DFT results

crystal & symmetry & case & measured & theory & remark & result \\
\hline
Ni4Cu5In3 & P3m1 & - & - & DFT (r2SCAN) & - & density of states within about 0.4 eV of the Fermi level 0.484 states/eV per atom \\
Pt3Au2Ga2 & R-3m & - & - & DFT (r2SCAN) & - & formation energy -0.34 eV per atom \\
Ag2CdSiSe2Te2 & Fmm2, orthorhombic & +2% biaxial strain in the (001) plane & - & DFT (PBEsol) & doubtful: the gap is so narrow that the bands may be crossed or inverted & theoretical smallest direct gap 0.075 eV \\
Cd5HgS3TeSe2 & Cm, monoclinic & -2.4% biaxial strain in the (001) plane, other dimensions held & - & GW (G0W0 from r2SCAN) & - & theoretical band gap 1.18 eV \\
ordered Mg0.5Cd0.5Se0.5Te0.5 & R3m, rhombohedral & +2% biaxial strain in the (10-10) plane, other dimensions held & - & evGW0@PBEsol & - & theoretical smallest direct gap 1.746 eV \\
GaAl2B2Sb5 & R3m, rhombohedral & at 2 GPa & - & r2SCAN-L & - & volume 24.0 Å³ per atom \\
Ti3Ru2Ir & I4/mmm & - & - & PBEsol+DMFT & - & largest lasting moment of a d shell in the paramagnet 0.115 μB; largest instantaneous moment of a d shell 1.568 μB; mass enhancement of the quasiparticles 1.136 \\
Sr2FeZnO6 & Fm-3m, cubic & at 3 GPa & - & PBEsol+DMFT & - & largest lasting moment of a d shell in the paramagnet 2.876 μB; largest instantaneous moment of a d shell 3.144 μB \\
Mn2Fe3Ni2 & I4mm, tetragonal & -2% biaxial strain in the (110) plane & - & DFT (PBEsol) & doubtful & strain normal to the (110) plane 1.642 % \\
lead metastannate & R-3, rhombohedral & - & PbSnO3 (phase not stated): density 8.1 g/cm³ & DFT (r2SCAN) & - & lattice constant a 5.448 Å; lattice constant c 20.06 Å; density 7.225 g/cm³; mean distance to the nearest neighbour 2.112 Å \\
Fe4CoPd3 & P4/mmm, tetragonal & - & - & PET-OMat-S (machine-learned potential) & - & shear modulus (Hill average) 63.53 GPa; Young's modulus (Hill average) 167.7 GPa; elastic constant C11 242.8 GPa; elastic constant C12 65.00 GPa; elastic constant C13 142.1 GPa; elastic constant C33 228.3 GPa \\
VMnAl2 & P4/mmm, tetragonal & - & - & DFT-LDA & - & volume 12.9 Å³ per atom \\